First-principles data

transition-state theory on r2SCAN+rVV10 predicts that the reaction SiH2Cl2(g) → SiH2Cl* + Cl* (dissociative adsorption; SiH2Cl goes to the Ge atom and Cl to the B atom) at the two atoms of one dimer (bare Ge and bare B) on otherwise hydrogen-covered germanium (001)-(2×1) surface (surface cell area 2.56 nm²) (remark: this method missed its lab check on barriers) has a log10 of the rate of crossing the barrier in s⁻¹ (from the gas at 1 Torr, per free site, 300 °C) of 0.0, a log10 of the rate of crossing the barrier in s⁻¹ (from the gas at 1 Torr, per free site, 400 °C) of 0.2, a log10 of the rate of crossing the barrier in s⁻¹ (from the gas at 1 Torr, per free site, 500 °C) of 0.4, a log10 of the rate constant of crossing the barrier in s⁻¹ (from the adsorbed state, 300 °C) of 7.8, a log10 of the rate constant of crossing the barrier in s⁻¹ (from the adsorbed state, 400 °C) of 8.4 and a log10 of the rate constant of crossing the barrier in s⁻¹ (from the adsorbed state, 500 °C) of 8.8.

transition-state theory on RPBE//r2SCAN+rVV10 predicts that the reaction O-Ta(NtBu)(NMe2)2* + NH3 → O-Ta(NtBu)(NH2)(NMe2)* + HNMe2 (co-reactant's ligand exchange; following O-H* + Ta(NtBu)(NMe2)3 → O-Ta(NtBu)(NMe2)2* + HNMe2; the grafted Ta is bonded to one O of the surface) on α-cristobalite SiO2(101) surface with 4.9 single silanol groups/nm² (1.63 nm² surface cell) (remark: r2SCAN+rVV10 missed its lab check on barriers; a lower path may exist) has a log10 of the rate of crossing the barrier in s⁻¹ (from the gas at 1 Torr, per free site, 100 °C) of -10.6, a log10 of the rate of crossing the barrier in s⁻¹ (from the gas at 1 Torr, per free site, 200 °C) of -8.0, a log10 of the rate of crossing the barrier in s⁻¹ (from the gas at 1 Torr, per free site, 300 °C) of -6.3 and a log10 of the rate of crossing the barrier in s⁻¹ (from the gas at 1 Torr, per free site, 400 °C) of -5.0.

transition-state theory on HSE06-D3(BJ)//r2SCAN+rVV10 gives the reaction O-H* + SnBr4 → O-SnBr3* + HBr (first ligand exchange) on hydroxylated rutile SnO2(110) with 4.7 terminal and 4.7 bridging OH groups per nm² (surface cell area 1.29 nm²) (remark: r2SCAN+rVV10 missed its lab check on barriers; a lower path may exist; sensitive to the slab's thickness) a log10 of the rate of crossing the barrier in s⁻¹ (from the gas at 1 Torr, per free site, 100 °C) of -4.3, a log10 of the rate of crossing the barrier in s⁻¹ (from the gas at 1 Torr, per free site, 200 °C) of -3.4, a log10 of the rate of crossing the barrier in s⁻¹ (from the gas at 1 Torr, per free site, 300 °C) of -2.7, a log10 of the rate of crossing the barrier in s⁻¹ (from the gas at 1 Torr, per free site, 400 °C) of -2.3, a log10 of the rate constant of crossing the barrier in s⁻¹ (from the adsorbed state, 100 °C) of -2.2 and a log10 of the rate constant of crossing the barrier in s⁻¹ (from the adsorbed state, 200 °C) of 1.0.

transition-state theory on r2SCAN+rVV10 gives the reaction HCl(g) → Cl* + H* (dissociative adsorption) at the two atoms of one dimer (bare As and bare As) on clean InAs(001)-β2(2×4) (the dimer is a top one, 2.96 nm² cell) (remark: this method missed its lab check on barriers) a log10 of the rate of crossing the barrier in s⁻¹ (from the gas at 1 Torr, per free site, 400 °C) of -2.0, a log10 of the rate of crossing the barrier in s⁻¹ (from the gas at 1 Torr, per free site, 550 °C) of -1.0, a log10 of the rate of crossing the barrier in s⁻¹ (from the gas at 1 Torr, per free site, 700 °C) of -0.3, a log10 of the rate constant of crossing the barrier in s⁻¹ (from the adsorbed state, 400 °C) of 4.6, a log10 of the rate constant of crossing the barrier in s⁻¹ (from the adsorbed state, 550 °C) of 6.0 and a log10 of the rate constant of crossing the barrier in s⁻¹ (from the adsorbed state, 700 °C) of 6.9.

transition-state theory on RPBE//r2SCAN+rVV10 gives the etch step (*Ge)3GeBr + HF(g) → (*Ge)3GeF + HBr(g) (HF replacing Br) on Ge(111) terminated with one Br per outermost Ge atom (surface unit cell of 1.25 nm²) (remark: r2SCAN+rVV10 missed its lab check on barriers; a higher saddle may lie on the way) a log10 of the rate of crossing the barrier in s⁻¹ (from the gas at 1 Torr, per free site, 25 °C) of -24.2, a log10 of the rate of crossing the barrier in s⁻¹ (from the gas at 1 Torr, per free site, 250 °C) of -12.7 and a log10 of the rate of crossing the barrier in s⁻¹ (from the gas at 1 Torr, per free site, 600 °C) of -6.4.

transition-state theory on HSE06-D3(BJ)//r2SCAN+rVV10 predicts that the reaction CH3(g) + H* → CH4(g) (abstraction by a radical) at a surface Ge atom next to Ge on H:Si(001)-2×1 (2.36 nm² surface cell) (remark: r2SCAN+rVV10 missed its lab check on barriers) has a log10 of the rate of crossing the barrier in s⁻¹ (from the gas at 1 Torr, per free site, 400 °C) of 5.0 and a log10 of the rate of crossing the barrier in s⁻¹ (from the gas at 1 Torr, per free site, 600 °C) of 5.0.

transition-state theory on HSE06-D3(BJ)//r2SCAN+rVV10 with a ωB97M-V cluster correction predicts that the reaction CH3(g) + H* → CH4(g) (abstraction by a radical) at a surface Si atom on hydrogen-terminated Si(111) surface (surface cell area 1.15 nm²) (remark: r2SCAN+rVV10 missed its lab check on barriers) has a log10 of the rate of crossing the barrier in s⁻¹ (from the gas at 1 Torr, per free site, 400 °C) of 3.4, a log10 of the rate of crossing the barrier in s⁻¹ (from the gas at 1 Torr, per free site, 600 °C) of 3.6, a log10 of the rate of crossing the barrier in s⁻¹ (from the gas at 1 Torr, per free site, 800 °C) of 3.8 and a log10 of the rate of crossing the barrier in s⁻¹ (from the gas at 1 Torr, per free site, 1000 °C) of 4.0.

transition-state theory on rev-vdW-DF2//r2SCAN+rVV10 predicts that the reaction GeCl2(g) + H* → GeHCl2* (insertion in a surface bond) at a surface Sn atom next to Ge on H-covered Ge(001)-2×1 (2.56 nm² cell) (remark: not checked against measurements) has a log10 of the rate of crossing the barrier in s⁻¹ (from the gas at 1 Torr, per free site, 300 °C) of -2.2, a log10 of the rate of crossing the barrier in s⁻¹ (from the gas at 1 Torr, per free site, 400 °C) of -1.6, a log10 of the rate of crossing the barrier in s⁻¹ (from the gas at 1 Torr, per free site, 500 °C) of -1.2, a log10 of the rate constant of crossing the barrier in s⁻¹ (from the adsorbed state, 300 °C) of 3.8, a log10 of the rate constant of crossing the barrier in s⁻¹ (from the adsorbed state, 400 °C) of 5.1 and a log10 of the rate constant of crossing the barrier in s⁻¹ (from the adsorbed state, 500 °C) of 6.1.

transition-state theory on ωB97M-V//r2SCAN+rVV10 gives the reaction O-AlMe(OiPr)* + H2O → O-Al(OH)(OiPr)* + CH4 (co-reactant's ligand exchange; following O-H* + AlMe2(OiPr) → O-AlMe(OiPr)* + CH4; the grafted Al is bonded to one O and one OH of the surface) on hydroxylated m-HfO2(-111) (2.3 terminal OH nm⁻², 2.3 bridging OH nm⁻²) (surface cell area 1.31 nm²) (remark: r2SCAN+rVV10 missed its lab check on barriers; a higher saddle may lie on the way; the barrier may be largely the molecule's release from another site) a log10 of the rate of crossing the barrier in s⁻¹ (from the gas at 1 Torr, per free site, 400 °C) of -2.7, a log10 of the rate constant of crossing the barrier in s⁻¹ (from the adsorbed state, 100 °C) of -12.5, a log10 of the rate constant of crossing the barrier in s⁻¹ (from the adsorbed state, 200 °C) of -7.2, a log10 of the rate constant of crossing the barrier in s⁻¹ (from the adsorbed state, 300 °C) of -3.8 and a log10 of the rate constant of crossing the barrier in s⁻¹ (from the adsorbed state, 400 °C) of -1.3.

transition-state theory on RPBE//r2SCAN+rVV10 predicts that the ligand transfer F* + Ga(CH3)3 → CH3* + GaF(CH3)2, which hands CH3 to a top Hf atom (originally bonded to 6 F) on HfF4(100) (1.52 nm² cell) (remark: r2SCAN+rVV10 missed its lab check on barriers; a lower path may exist; the products lie above the transition state) has a log10 of the rate of crossing the barrier in s⁻¹ (from the gas at 1 Torr, per free site, 250 °C) of -5.8 and a log10 of the rate of crossing the barrier in s⁻¹ (from the gas at 1 Torr, per free site, 350 °C) of -5.0.

transition-state theory on ωB97M-V//r2SCAN+rVV10 gives the reaction SiH4(g) → SiH3* + H* (dissociative adsorption; SiH3 goes to the Sb atom and H to the In atom) at two bonded surface atoms (bare In and bare Sb) on clean (110)-oriented InSb surface (surface cell area 1.80 nm²) (remark: r2SCAN+rVV10 missed its lab check on barriers) a log10 of the rate of crossing the barrier in s⁻¹ (from the gas at 1 Torr, per free site, 300 °C) of -8.0, a log10 of the rate of crossing the barrier in s⁻¹ (from the gas at 1 Torr, per free site, 400 °C) of -6.3, a log10 of the rate of crossing the barrier in s⁻¹ (from the gas at 1 Torr, per free site, 500 °C) of -5.1, a log10 of the rate constant of crossing the barrier in s⁻¹ (from the adsorbed state, 300 °C) of -1.7, a log10 of the rate constant of crossing the barrier in s⁻¹ (from the adsorbed state, 400 °C) of 0.3 and a log10 of the rate constant of crossing the barrier in s⁻¹ (from the adsorbed state, 500 °C) of 1.8.

transition-state theory on r2SCAN+rVV10 predicts that the reaction SiCl4 → SiCl3* + Cl* (dissociative adsorption) on bare α-Al2O3(0001) (1.37 nm² surface cell) (remark: this method missed its lab check on barriers) has a log10 of the rate of crossing the barrier in s⁻¹ (from the gas at 1 Torr, per free site, 100 °C) of -0.1, a log10 of the rate of crossing the barrier in s⁻¹ (from the gas at 1 Torr, per free site, 200 °C) of 0.1, a log10 of the rate of crossing the barrier in s⁻¹ (from the gas at 1 Torr, per free site, 300 °C) of 0.3, a log10 of the rate of crossing the barrier in s⁻¹ (from the gas at 1 Torr, per free site, 400 °C) of 0.5, a log10 of the rate constant of crossing the barrier in s⁻¹ (from the adsorbed state, 100 °C) of 2.4 and a log10 of the rate constant of crossing the barrier in s⁻¹ (from the adsorbed state, 200 °C) of 4.5.

transition-state theory on rev-vdW-DF2//r2SCAN+rVV10 predicts that the ligand transfer F* + SiBr4 → Br* + SiFBr3, which hands Br to a top Al atom (originally bonded to 4 F and 2 O) on amorphous AlOF (a-AlOF) (surface unit cell of 1.39 nm²) (remark: r2SCAN+rVV10 missed its lab check on barriers; a lower path may exist; one site of one small amorphous model; the barrier may be largely the molecule's release from another site; the starting site has a lower form) has a log10 of the rate of crossing the barrier in s⁻¹ (from the gas at 1 Torr, per free site, 150 °C) of -11.1, a log10 of the rate of crossing the barrier in s⁻¹ (from the gas at 1 Torr, per free site, 250 °C) of -9.0, a log10 of the rate of crossing the barrier in s⁻¹ (from the gas at 1 Torr, per free site, 350 °C) of -7.5, a log10 of the rate constant of crossing the barrier in s⁻¹ (from the adsorbed state, 150 °C) of -4.9, a log10 of the rate constant of crossing the barrier in s⁻¹ (from the adsorbed state, 250 °C) of -1.7 and a log10 of the rate constant of crossing the barrier in s⁻¹ (from the adsorbed state, 350 °C) of 0.5.

transition-state theory on rev-vdW-DF2//r2SCAN+rVV10 predicts that the reaction OH* + N2H4 → NHNH2* + H2O (surface group's replacement) on hydroxylated (111) surface of bixbyite-type In2O3, bearing 3.4 bridging OH groups per square nanometre (surface cell area 1.78 nm²) (remark: not checked against measurements; the barrier may be largely the molecule's release from another site; the products lie above the transition state) has a log10 of the rate of crossing the barrier in s⁻¹ (from the gas at 1 Torr, per free site, 300 °C) of 4.8, a log10 of the rate of crossing the barrier in s⁻¹ (from the gas at 1 Torr, per free site, 400 °C) of 4.3, a log10 of the rate constant of crossing the barrier in s⁻¹ (from the adsorbed state, 100 °C) of 2.6, a log10 of the rate constant of crossing the barrier in s⁻¹ (from the adsorbed state, 200 °C) of 4.9, a log10 of the rate constant of crossing the barrier in s⁻¹ (from the adsorbed state, 300 °C) of 6.5 and a log10 of the rate constant of crossing the barrier in s⁻¹ (from the adsorbed state, 400 °C) of 7.5.